DFT results

InGa2AlAs4 (Pmm2), +2.4% biaxial strain in the (100) plane, other dimensions held by DFT (PBEsol) (remark: doubtful: the gap is so narrow that the bands may be crossed or inverted) => calculated bandgap 0.0 eV
rocksaline MgMoN2, ε_biax = +2% in the (0001) plane by PBEsol on HSE06 bands+SOC => electron mobility (directional average, 300 K) 160.7 cm2/V·s, μ_n (∥ strain plane, avg., 300 K) 241.0 cm2/V·s, 300 K electron mobility, perpendicular to the plane of strain 0.094 cm2/V·s, hole mobility at 300 K averaged over x, y and z 471.3 cm2/V·s, mean mobility of holes parallel to the strained plane at 300 K 610.2 cm2/V·s, hole mobility perpendicular to the strained plane at 300 K 193.4 cm2/V·s
Be2Sn2P3Sb (C2) by LAK => electron effective mass 0.35 m_e
Ag6AsPS8 (Pm), -1.6% uniaxial strain along [100] by DFT (PBEsol) => frequency of the lowest Γ-point optical mode (negative values denote imaginary frequencies) 20.77 cm-1
Al4TeS3 (Cm) by HSE06+D3(BJ) => formation enthalpy -0.8 eV per atom
monoclinic Li2AlGaI8 (C2) by LMBJ => electron effective mass 1.52 m_e
monoclinic Ca3AlGaAs4 (C2) by PET-OMat-S (machine-learned potential) => bulk modulus K 48 GPa
orthorhombic WMoRu2 (Pmmm) by PET-OMat-S (machine-learned potential) => volume 15 Å3/atom
trigonal CaAs2O6 (P-31m) by r2SCAN meta-GGA => elastic tensor component C33 161.3 GPa, elastic tensor component C44 54.95 GPa, VRH Poisson's ratio 0.270, longitudinal wave speed c_L in a polycrystal 7.152 km/s, transverse acoustic velocity v_T in polycrystalline form 4.014 km/s, θ_D^el 588.4 K
tetragonal V4MoAl (P4/mmm) by DFT (PBEsol) => average DOS within approximately ±0.2 eV of the Fermi level 0.806 states/eV per atom, VRH shear modulus G 58.19 GPa, Hill Young's modulus E_H 158.3 GPa, elastic tensor component C11 301.1 GPa, elastic tensor component C12 146.2 GPa, elastic tensor component C13 133.9 GPa
BaSrSn4As4 (P2/m) by r²SCAN+rVV10+SOC (remark: doubtful: the gap is so narrow that the bands may be crossed or inverted) => calculated direct band gap 0.034 eV
Fr2PdPtH4 (Amm2) by r2SCAN meta-GGA => volumetric mass density 6.777 g/cm^3, average nearest-neighbor distance 2.068 Å, unit cell dimension a 5.398 Å, cell length b 5.775 Å, c lattice constant 11.81 Å, average nearest-neighbor distance around Pt (CN = 4) 1.692 Å
trigonal TiSnPtS6 (P3m1) by r2SCAN meta-GGA => electron effective mass 0.94 m_e
rhombohedral Ba2CuO2F (R-3m), ε_biax = +1% in the (0001) plane by r2SCAN meta-GGA => frequency of the lowest Γ-point optical mode (negative values denote imaginary frequencies) 51.06 cm-1, average high-frequency dielectric constant 3.494, zero-frequency electronic refractive index (directional average) 1.869, birefringence Δn (n_e − n_o) -0.130
cubic AlHfPtPd (F-43m) by DFT (PBEsol) => frequency of the lowest Γ-point optical mode (negative values denote imaginary frequencies) 61.63 cm-1
orthorhombic CuVO3 (Cmcm) by DFT (PBEsol) => formation enthalpy -1.7 eV per atom